The (100) surface of Li2SrSnTe4 (I-42m) was studied in r²SCAN+rVV10, where its surface formation energy equals 0.37 J/m^2.
Within HSE06, as a correction to r²SCAN+rVV10, orthorhombic tin tungstate (010) is found to have a HSE06-calculated ionization energy (IE) of 5.39 eV and an EA (HSE06, most stable surface) of 3.52 eV.
Bi16HfZr7O40 (No. 8) was studied in r²SCANh, where its average volume per atom equals 13.3 Å³ per atom.
Within r²SCAN+rVV10, Cu2ZrTe3 (20-1) (No. 12) is found to have a surface formation energy of 0.33 J/m^2.
AgPtO2 (No. 10) was studied in G0W0 with spin-orbit coupling, where its calculated VBM–CBM gap equals 1.39 eV.
Within r²SCAN+rVV10, Y2Cu2Ag (No. 65) is found to have a ΔHf of -0.26 eV atom⁻¹.
B2 VFe (no spin) was studied in r²SCAN, where its ρ_calc equals 7.73 g cm⁻³, its atomisation energy per atom equals 4.52 eV atom⁻¹ and its N(EF) equals 2.486 per eV per atom.
Within r²SCANh, Ag8InGa7Se8S8 (No. 1) is found to have a ΔHf of -0.62 eV atom⁻¹.
Within r²SCAN, with faces that a learned potential relaxed and DFT didn't, ordered Ge0.5Si0.5O2 (No. 82) is found to have a formation energy of a 5 nm nanoparticle from MLIP-relaxed slabs (no DFT relaxation) of -2.138 eV atom⁻¹.
Within r²SCAN+rVV10, Er2ZnS4 (No. 62) (remark: 4f moments left out) is found to have a net spin moment of 0.00 μ_B/atom.
Within r²SCAN, Nb7B4C4 (No. 71) is found to have an elongation of the Wulff shape of 1.02, an ECS flatness of 1.405, a surface area fraction of the dominant form on the equilibrium crystal shape of 62 %, an average surface energy of the equilibrium crystal shape of 1.96 J/m^2, a formation energy at a particle size of 5 nm of -0.561 eV atom⁻¹ and a particle sphericity from the Wulff construction of 0.83.
CaNiF6 (No. 148) was studied in HSE06, where its calculated smallest valence-to-conduction band separation at the same k-point equals 4.42 eV.